Calculated properties

Crystal  Symmetry  System  Theory  Remark  Result
InNbO4(001) surface  P2/c  7.7 Å film  r2SCAN  -  CBM depth below vacuum 3.71 eV
CaTi2O4  Cmcm  Cd-on-Ti substitution, 1 in 12  HSE06  doubtful: the cell isn't fully relaxed  substitution energy E_sub 4.09 eV
PtNi2CuAl4(110) surface  P4mm  10.3 Å film  HSE03  doubtful: it includes the strain energy of another functional's geometry  surface energy σ 1.34 J/m2
Ba2Rh3IrSn4  P-4m2  neutral vacancy on the Rh sublattice (4-fold site), 30-atom cell  r2SCAN  -  mean radial displacement of the defect's first coordination shell (positive outward) -0.156 angstrom; displacement d_max of the most displaced host atom 0.197 angstrom
RhPtNiAl3  P4mm  (110) surface, 4.1 Å film  r2SCAN  -  E_vac − E_F 5.00 eV
CsKO2  C2/c  Ba substituting for K, 1 in 8  LDA  doubtful  total spin moment m_s of the cell 0.000 μB; largest on-site spin moment 0.000 μB
CaPtGeSi2(100) surface  I4mm  8.5 Å film  MGGAC  -  E_vac − E_F 4.38 eV
Hf5ZrRu6  Cmmm  neutral Ru-on-Hf antisite defect (site 2 of 3), 36-atom cell, from the pure elements  PBEsol  -  formation energy 3.13 eV